First-principles data

HSE06 hybrid DFT gives the PbSnS2(10-10) surface (P-3m1) (4.7 Å film) a CBM depth below vacuum of 3.80 eV.
TM predicts that a neutral S-on-Mo antisite (next to 4 S and 2 Se) in Nb2Mo3S7Se3 (Cm) (45-atom cell) has a density of states N(E) averaged over approximately EF ± 0.4 eV of 0.373 states/eV per atom.
DFT (PBEsol) gives the (11-20) surface of FeCo4Ni2 (R3m) (4.9 Å film) a net magnetization of 1.59 μ_B/atom.
DFT (PBEsol) predicts that MnGa3 (P42/mnm) has a density of states N(E) averaged over approximately EF ± 0.4 eV of 0.378 states/eV per atom, a spin polarisation of the electronic states near the Fermi level of 21.09 %, an isotropic shear modulus μ (Hill approximation) of 67.43 GPa, an aggregate Young's modulus Y (VRH) of 168.2 GPa, an elastic modulus C11 of 190.1 GPa and an elastic modulus C12 of 73.14 GPa.
DFT-LDA predicts that the TiV2Si6(001) surface (C222) (19.1 Å film) (remark: doubtful: it includes the strain energy of another functional's geometry) has a surface energy γ of 2.54 J/m^2.
DFT (PBEsol) predicts that neutral V_F (site 1 of 2) in Nb2F5 (Im-3m) (42-atom cell, Nb-rich) has an E_form of 1.16 eV.
HSEsol predicts that the Pb6Se5Te(10-10) surface (P-3m1) (11.3 Å film) has a calculated electronic band gap of 1.17 eV.
MACE-MPA-0 (machine-learned potential) predicts that Pb_In in CrPt6In (P4/mmm) (1 in 4) has a substitution energy E_sub of 1.33 eV.
r2SCAN meta-GGA predicts that the (11-20) surface of Zr6AlO (R-3) (12.5 Å film) has a surface energy γ of 2.04 J/m^2.
MACE-MPA-0 (machine-learned potential) gives neutral V_Cs in Cs2LiTlCl6 (Fm-3m) (30-atom cell, from the pure elements) an E_form of 4.56 eV.
HISS gives the (11-20) surface of CsIF6 (R-3) (8.1 Å film) a CBM depth below vacuum of 2.74 eV.
SevenNet-l3i5 (machine-learned potential) gives neutral Ti_Sr in SrTiF5 (C2/c) (28-atom cell, from the pure elements) an E_form of 4.04 eV.